{"formula": "Rb2PdF6", "sg": "P-3m1", "case": "at 5 GPa", "xc": "r²SCAN", "remark": "without LO-TO splitting", "ω_max(Γ) [cm⁻¹]": 607}